We ran DFT-PBEsol on the band of the Si-O stretch of OH bonded to Hf and Si (one mode per cell) at the reacting site after the step O-H* + (O)2Hf(NEtMe)2* → (O)3Hf(NEtMe)* + HNEtMe (earlier: Hf(NEtMe)4 binds at O-H and loses NEtMe as HNEtMe, then the grafted group loses NEtMe as HNEtMe to another O-H) on amorphous SiO2 with a surface OH density of 4.1 nm⁻² (1.5 nm² surface cell) (remark: such values missed their lab check in r2SCAN+rVV10; one small patch, and a learned potential made the glass; the product may have lower forms) and found that its harmonic frequency ω is 842 cm-1.

When a substitutional rhenium impurity at the gallium site in monoclinic gallium(III) oxide (Ga site with 6 O ligands, mean bond length 2.00 Å, net spin moment 1 μB when the charge is +3 and 2 μB when it is +2) is calculated with DFT (r2SCAN) (remark: the host also self-traps holes; such barriers missed their lab check, and real ones can be far lower), the ΔE_b for hole capture, q = +2 (classical, from potential energy curves along the configuration coordinate) is 0.04 eV and the Marcus barrier for hole capture in charge state +2 is 0.04 eV.

When an H atom (of a hydroxyl; nearest O at 1.005 and 1.64 Å; its O has In at 2.20 Å (which has 5 O), Zn at 2.26 Å (5 O), In at 2.40 Å (6 O)) at interstitial H (charge +1; as a hydroxyl; nearest metals In at 2.5 Å, In at 2.6 Å, Ga at 2.6 Å, Zn at 2.7 Å and In at 2.7 Å) in amorphous mixed oxide of indium, gallium and zinc in the atomic proportions 2:1:3 is calculated with HSE06 on r2SCAN geometries (remark: such values missed their lab check, which had only other elements; a learned potential made the glass), the NQCC C_Q for ²H is 0.179 MHz and the electric-field-gradient (EFG) asymmetry η is 0.06.

We ran ωB97M-V/SMD//B3LYP-D4 on TS1 for F⁻-induced cleavage of the Si-Si bond of the Si cluster model SiH(SiH3)2-SiH3 in water (2 further explicit waters, etchant at 1 mol/L, associative path; at this point: Si-F forms) and found that its Wiberg bond order (WBO) of the silicon–silicon bond to the leaving group is 0.88, its charge of the central Si in Knizia's intrinsic atomic orbital scheme is 0.24 e, its IAO atomic charge on the departing Si atom is 0.24 e and its Wiberg bond index of the forming Si–F bond is 0.17.

When a Ti atom (bonded to 4 O, and to 2 O of the surface) of intact adsorbed Ti(OMe)4 on a-HfO2 (6.7 OH/nm²) (adsorbate coverage of 0.84 per nm²) is calculated with PBEsol ΔSCF on r2SCAN+rVV10 geometries (remark: its lab check passed, but had no case like this; one small patch, and a learned potential made the glass; its calibration, in a metal, may not carry over; a bond of the surface opens; less sure, as electrons probably drifted into a level that the hole pulls down; less sure for a transition metal in a compound), the Ti 2p3/2 core ionization energy (relative to the vacuum level of the surface with no adsorbate, calibrated using one experimental peak) is 461.90 eV.

We ran hybrid DFT (HSE06) on a substitutional iron impurity at the zirconium site in baddeleyite (zirconium dioxide) (charge -2, spin 2, about C1 symmetry, nucleus: O with 3 Zr at 2.11 to 2.21 Å and 1 Fe at 2.24 Å, 2.24 Å from the atom with the most spin, mean of 2 alike) and found that its ¹⁷O isotropic hyperfine coupling constant is -6.98 MHz, its uniaxial hyperfine constant b of the oxygen-17 nucleus (A∥ = a + 2b) is -1.29 MHz, its nuclear quadrupole coupling constant of ¹⁷O is -0.68 MHz, its EFG asymmetry (V_xx − V_yy)/V_zz is 0.40, its N↑ − N↓ in the atom's Voronoi cell is 0.026 electrons and its integrated s spin density inside the atomic PAW sphere is 0.003 electrons.

We ran rev-vdW-DF2 + harmonic transition-state theory on outward migration of hydrogen at the Al/Ru-terminated (110) surface of RuAl (1.3 × 10¹⁴ H atoms/cm², from the preferred site 2.15–4.3 Å deep to the preferred subsurface site in the top 2.15 Å, tunneling not included) (remark: not checked against measurements) and found that its rate constant at 200 °C expressed as log₁₀(k/s⁻¹) is 11.1, its rate constant at 300 °C expressed as log₁₀(k/s⁻¹) is 11.5 and its rate constant at 400 °C expressed as log₁₀(k/s⁻¹) is 11.8.

When the 12 O atoms (those within 4 Å of the defect) at interstitial H (charge -1; as H on metal; nearest metals Ga at 1.6 Å, Zn at 2.1 Å, Zn at 2.8 Å, Ga at 2.9 Å and Zn at 3.5 Å) in non-crystalline Ga-Zn oxide of metal composition Ga:Zn = 2:1 is calculated with DFT (r2SCAN) (remark: not checked against measurements; a learned potential made the glass; usually not the lowest form at this charge; includes a lasting rearrangement of the glass; without the cell's charged background, about 0.2 eV higher per unit of positive charge), the average initial-state O 1s core-level binding energy shift relative to the same atoms in the defect-free structure is -0.15 eV.

When tetragonal SrTiO3(001) (SrO termination), clean at the outset, after O→Cl exchange of 0.8 O per nm² with 2 Cl per O removed (1.21 nm² supercell) is calculated with r2SCAN+rVV10, the mean QTAIM (Bader) atomic charge in the starting surface, surface Sr subsequently bonded to 1 added Cl is 1.61 e, the mean atoms-in-molecules (AIM) Bader charge after the modification for surface Sr having 1 added Cl in its coordination shell is 1.62 e, the mean Sr–O back-bond length before modification, for back bonds that stay intact, surface Sr bonded to 1 of the added Cl is 2.664 angstrom and the d_bb(Sr–O), mean over intact back bonds, after modification, surface Sr bonded to 1 added Cl is 2.684 angstrom.

We ran DFT (r2SCAN) on extra O atom at an interstitial site near the amorphous Al2O3/amorphous In3GaZn2O8 interface (located 7.3 Å from interface 2 within a-In3GaZn2O8, at q = +2 bonded to 1 In + 1 O + 1 Zn, at q = -2 bonded to 2 In + 2 Zn) (remark: one site in one model; not converged with the cell's size; the same calculation in HSE06 missed its lab check) and found that its disproportionation energy U_eff for 2 D^q → D^(q+1) + D^(q−1), q = +1 is 0.34 eV.

When the reaction N2O* → NO* + N* on Ru(0001) precovered with 2.9 tmm per nm² (1.02 nm² cell, tmm: trimethylenemethane) is calculated with harmonic transition-state theory on rev-vdW-DF2 (remark: this method missed its lab check on clean surfaces' barriers), the log10(k_f/s⁻¹) at 200 °C is 10.9, the log10(k_f/s⁻¹) at 300 °C is 11.3, the log10(k_f/s⁻¹) at 400 °C is 11.5, the log10 of the reverse rate coefficient in s⁻¹ per surface site at 300 °C, for unit coverages of the reacting species is -6.5 and the log10 of the probability of reaction per impinging gas molecule at 300 °C, provided the layer does not block it is 0.0.

When a Ga vacancy near the interface of a HfO2 layer on a GaN(0001) substrate (d = 0.9 Å from interface 1 into GaN, (0001) Ga-face of GaN abutting HfO2, NN: 3 N + 1 O) is calculated with DFT (r2SCAN) (remark: one site in one model; the same calculation in HSE06 missed its lab check), the energy of the -2/-3 transition level relative to the valence-band edge of GaN is 1.58 eV.